the (011) surface of polar orthorhombic (Pca21) HfO2, polar axis c, bare, lowest termination found, mean of both sides, with O²⁻ added on the polarization's positive face and O²⁻ taken off on its negative one
functional: r2SCAN+rVV10
remark: not checked against measurements
surface energy: 1.99 J/m²